Calculated properties

Crystal & Case & Functional & Nearest-neighbor Mo-Ru distance (shortest) [angstrom] & Bader charge of the Mo solute [e] & Expansion normal to the boundary relative to the clean boundary [angstrom] \\
\hline
Mo at the symmetric tilt GB in hcp Ru with boundary plane (10-12) and tilt axis [1-210] & replacing Ru, 2.92 solute atoms per nm² & DFT (r2SCAN) & 2.58 & 0.84 & 0.02 \\